First-principles data

We ran HSE06 on Ag at the Au position (Ag_Au) in tetragonal Ga7AuLa2 (P-4m2, no. 115) (1 in 4) and found that its substitutional energy is 0.65 eV.

We ran PBEsol on orthorhombic Zn6Au8TiHf (Cmmm, no. 65) and found that its DOS within ~0.4 eV of EF is 0.445 states/eV per atom and its formation energy referenced to the Cmmm phases of TiAu4Zn3 and HfAu4Zn3 is -1.545 meV/atom.

We ran HSE12s on neutral B in an interstitial position (B_i) in orthorhombic PtRh2Zr5 (Fmmm, no. 69) (32-atom cell) and found that its DOS within ~0.4 eV of EF is 0.848 states/eV per atom.

We ran PBEsol on Pd7Pb8 (P2/m) and found that its calculated band gap is 0.00 eV.

When tetragonal PtFe4 (I4/m, no. 87) is calculated with HSE06, the magnetic moment is 2.48 Bohr magnetons per atom.

We ran r²SCAN on the (10-10) face of hexagonal AlZr6As2 (P-62m, no. 189) (6.3 Å film) and found that its surface formation energy is 1.72 J/m².

When Ag substituting for Ru in MoRu4Al3 (I4/mmm) (1 in 16) is calculated with HSE06 (remark: doubtful), the substitutional energy is 1.71 eV.

We ran LDA on Sb at the Se position (Sb_Se) in orthorhombic Cd2SeTe (Pmc21, no. 26) (1 in 8) (remark: doubtful: it includes the strain energy of another functional's geometry) and found that its substitutional energy is 1.96 eV.

We ran r²SCAN on trigonal SnCu2P2 (P-3m1, no. 164) and found that its DOS within ~0.2 eV of EF is 0.412 states/eV per atom.

When the (11-20) face of rhombohedral SrBaTe2 (R-3m, no. 166) (9.6 Å film) is calculated with HSE03, the calculated smallest valence-to-conduction band gap at the same k-point is 2.373 eV.

When Ga at the Zn position (Ga_Zn) (site 1 of 3) in orthorhombic Zn3Sr4Si (Pmm2, no. 25) (1 in 12) is calculated with r²SCAN, the a-axis lattice constant is 4.399 Å, the length of lattice vector b is 4.675 Å, the unit-cell parameter c is 11.93 Å, the ⟨d⟩ from the doped site to its 2 NNs is 2.562 Å and the per-atom volume change ΔV/V0 is 0.033 %.

We ran BEEF-vdW on Mo substituting for Sn in pyrite-type SnO2 (Pa-3) (12.5% Mo) (remark: doubtful: the moment doesn't fit the electron count, so bands are partly filled on this k-mesh) and found that its M_tot per cell is 1.72 μ_B and its highest spin moment of any atom is 1.390 μ_B.

We ran r²SCAN+rVV10 on a neutral Ti self-interstitial (Ti_i) in orthorhombic Ti2Mg2CaO7 (Imm2, no. 44) (24-atom cell) (remark: doubtful: the moment doesn't fit the electron count, so bands are partly filled on this k-mesh) and found that its M_tot per cell is 3.035 μ_B and its highest spin moment of any atom is 0.694 μ_B.

When Cs4BeAsP (R3m) is calculated with PBEsol, the isotropic aggregate VP is 2.501 km/s, the speed of sound (shear waves, polycrystal) is 1.335 km/s and the ΘD (elastic) is 129.8 K.

We ran PBEsol+DMFT on cubic Zn2AuTi (F-43m, no. 216) and found that its maximum long-time d-shell magnetic moment in the paramagnetic phase is 0.240 μ_B, its largest instantaneous d-electron local moment is 1.751 μ_B and its effective mass enhancement is 1.210.

When the (100) surface of Nb5Pd2 (I4/mmm) (4.9 Å film) is calculated with HSE06, the DOS within ~0.2 eV of EF is 0.592 states/eV per atom.

When YCuPbS3 (Pnma) is calculated with HSE06, the a-axis lattice constant is 10.27 Å, the length of lattice vector b is 3.928 Å and the unit-cell parameter c is 12.97 Å.

When the (100) face of tetragonal RuLaGe3 (I4mm, no. 107) (4.4 Å film) is calculated with HSE06, the workfunction is 4.29 eV.

We ran PBEsol on the (311) face of cubic Pd2P (Fm-3m, no. 225) (8.5 Å film) and found that its workfunction is 4.84 eV.

We ran r²SCAN on the (11-20) face of rhombohedral NiBaGe2 (R-3m, no. 166) (6.1 Å film) and found that its average distance from each atom to its closest neighbor is 2.625 Å, its slab thickness d between the centres of the outermost atoms is 4.843 Å and its minimum nearest-neighbour distance is 2.355 Å.

When a neutral vacancy on the Mg sublattice (V_Mg) (site 2 of 3) in trigonal ZnMg5O6 (P-3m1, no. 164) (48-atom cell, from the pure elements) is calculated with r²SCAN, the energy of formation is 9.06 eV.

When hexagonal PbAgLa (P63mc, no. 186) is calculated with r²SCAN, the E_f is -0.63 eV/atom.

We ran HISS on a sheet of InAlS3 (Cmc21) (2 layers) and found that its calculated band gap is 3.76 eV.

We ran HISS+SOC on the (11-20) face of hexagonal tungsten dinitride (P6422, no. 181) (6.8 Å film) (remark: doubtful: the gap is so narrow that the bands may be crossed or inverted) and found that its calculated smallest valence-to-conduction band gap at the same k-point is 0.108 eV.

We ran HISS+SOC on the (100) surface of AuTlS2 (P4/mbm) (11.1 Å film) and found that its EA is 4.78 eV.

We ran PET-OMat-S (machine-learned potential) on triclinic Ag3CuSi2Se6 (P1, no. 1) and found that its E_f is -0.24 eV/atom.

When In at the Mn position (In_Mn) (site 2 of 3) in rhombohedral caesium manganese chloride (R3m, no. 160) (1 in 6) is calculated with HSE06, the calculated widest gap in the density of states around EF is 1.477 eV, the calculated HOMO-LUMO energy gap ΔEHL is 0.600 eV, the M_tot per cell is 5.999 μ_B and the highest spin moment of any atom is 4.541 μ_B.

We ran PBEsol on a neutral vacancy on the Ba sublattice (V_Ba) in tetragonal Bi5GaBa2 (I4mm, no. 107) (32-atom cell) and found that its DOS within ~0.4 eV of EF is 0.536 states/eV per atom.

When monoclinic Al3Ti2Hf4C3 (C2/c, no. 15) is calculated with TPSS, the DOS within ~0.4 eV of EF is 0.372 states/eV per atom.

We ran r²SCAN on the (001) face of orthorhombic CoRu5Sc6 (Immm, no. 71) (13.4 Å film) and found that its surface formation energy is 2.02 J/m².

We ran PBEsol on monoclinic ZnCd4S3Se2 (Cm, no. 8) and found that its lowest q = 0 optical phonon frequency ν_opt (minus sign if imaginary) is 37.85 cm^-1.

When a neutral Ni-on-Al antisite defect (Ni_Al) in rhombohedral Al6Ni (R-3, no. 148) (63-atom cell) is calculated with OFR2, the DOS within ~0.4 eV of EF is 0.381 states/eV per atom.